1. CdPb3Te4 in Pmmm, +2% (001) biaxial strain, out-of-plane dimension fixed: r2SCAN softest optical mode frequency at q = 0 (negative if unstable) -57.03 cm⁻¹
2. Ga4PSb3 in Cm: r2SCAN softest optical mode frequency at q = 0 (negative if unstable) 43.70 cm⁻¹
3. Zn3HfCd2 in P4/mmm: PBEsol softest optical mode frequency at q = 0 (negative if unstable) 61.30 cm⁻¹
4. Bi3AsO4F4 in P1: SevenNet-0+D3(BJ) (machine-learned potential) softest optical mode frequency at q = 0 (negative if unstable) 53.51 cm⁻¹
5. CsNaSeF6 in P312, -1% biaxial strain in the (0001) plane: PBEsol softest optical mode frequency at q = 0 (negative if unstable) 47.93 cm⁻¹, mean high-frequency relative permittivity 2.155, static refractive index n(0) averaged over directions 1.468, double refraction (n_e − n_o) -0.001
6. Ni2LaMgSb2 in P-3m1, keeping the MgLaNi2As2 lattice: PBEsol softest optical mode frequency at q = 0 (negative if unstable) 97.62 cm⁻¹
7. Cu2CaAs2 in P-3m1, keeping the CaMn2As2 lattice: HSE06 softest optical mode frequency at q = 0 (negative if unstable) 13.88 cm⁻¹
8. CaCuTeF in P4/nmm, +0.75% biaxial strain in the (001) plane: r2SCAN softest optical mode frequency at q = 0 (negative if unstable) 28.49 cm⁻¹